{"compound": "TiN(111), with a full layer of O in the places of the next N, and H on one O in three", "system": "reaction O-H* + CoCp(CO)2 → O-Co(CO)2* + CpH (CoCp(CO)2 = dicarbonyl(cyclopentadienyl)cobalt), 0.93 nm² cell, gas at 10 Pa", "method": "transition-state theory on r2SCAN+rVV10", "remark": "not checked against measurements; a structure isn't fully relaxed", "Arrhenius activation energy for desorption of the gaseous product at 250 °C [eV]": 0.75, "base-10 logarithm of the Arrhenius A factor for release of the gaseous product from the surface, in s⁻¹, at 250 °C": 17.8, "decadic logarithm of the rate constant for release of the gaseous product from the surface in s⁻¹ at 250 °C": 10.6}
{"compound": "Co native oxide surface model: wurtzite CoO(0001), 5.7 OH/nm², all bridging", "system": "bis(cyclopentadienyl)dimethylhafnium adsorbed, in-plane cell area 1.40 nm², pressure of the gas 10 Pa", "method": "transition-state theory on rev-vdW-DF2//r2SCAN+rVV10", "remark": "not checked against measurements; this method nearly closes the oxide's gap", "base-10 logarithm of the equilibrium fractional coverage of the intact adsorbate at 250 °C, without reactions": -8.4}
{"compound": "a-Si3N4 surface bearing 4.3 NH2 groups and 4.3 NH groups per nm²", "system": "bis(ethylcyclopentadienyl)ruthenium adsorbed on a full inhibitor layer of phenol (bound by phenol → C6H5O* + H*; 1.7 per nm²), less one molecule per cell,, 1.16 nm² surface unit cell", "method": "transition-state theory on rev-vdW-DF2//r2SCAN+rVV10", "remark": "not checked against measurements; one patch of a glass that a learned potential made; the slab has a lower form; with estimated vibrations", "Arrhenius activation energy Ea,des for desorption of the intact molecule, T = 250 °C [eV]": 0.99, "log10 of the rate coefficient for molecular desorption in s⁻¹ at 150 °C": 6.4, "log10 of the rate coefficient for molecular desorption in s⁻¹ at 250 °C": 8.7, "log10 of the rate coefficient for molecular desorption in s⁻¹ at 350 °C": 10.2}
{"compound": "clean Ru(0001) surface", "system": "reaction HfCp(NMe2)3 → Hf(C5H5)(NMe2)2* + NMe2* (HfCp(NMe2)3 = (cyclopentadienyl)tris(dimethylamido)hafnium) at a full inhibitor layer of butyltrihydroxysilane (bound by Si(nBu)(OH)3 → SiC4H11O3* + ½ H2; 5.1 per nm²), less one molecule per cell,, in-plane cell area 1.57 nm², pressure of the gas 10 Pa", "method": "transition-state theory on optB88-vdW//r2SCAN+rVV10", "remark": "not checked against measurements; from a constrained structure, not a true saddle; the final products' energy is unknown; the reference layer relaxed to a lower form; with estimated vibrations", "log10 of the site-normalized net reaction rate in s⁻¹ at 150 °C, with competing channels neglected": -59.7, "log10 of the site-normalized net reaction rate in s⁻¹ at 250 °C, with competing channels neglected": -49.6, "log10 of the site-normalized net reaction rate in s⁻¹ at 350 °C, with competing channels neglected": -42.7}